Simulation summary

oxygen-vacancy–hydrogen complex near the interface of amorphous-HfO2-capped monolayer WS2, within non-crystalline HfO2, 1.1 Å from interface no. 1 | HISS (remark: one site in one model; the passivant doesn't stay bonded at the defect; includes a wider rearrangement of the stack; the same calculation in HSE06 missed its lab check) | transition level above valence band of monolayer WS2 (+3/+1): 2.06 eV